Computed values

At the PBEsol level, the manganese impurity atom on the (111) facet of Cu (space group Fm-3m) (Mn adatom in a terrace hcp hollow of the unreconstructed stepped (332) surface, 11.7 Å terraces separated by close-packed B steps with triangular microfacets, one adatom per 7.6 Å of step) shows a height above the unrelaxed terrace of 1.85 Å and a shortest Mn-Cu distance of 2.40 Å.